Computed values

## tetragonal KPt₂In₂ (space group I4/mmm)
r²SCAN+rVV10 results
atomic volume: 23.2 Å³/atom

## orthorhombic BaZnGeS₄ (space group I222)
DFT (r2SCAN) results
atomic volume: 25.9 Å³/atom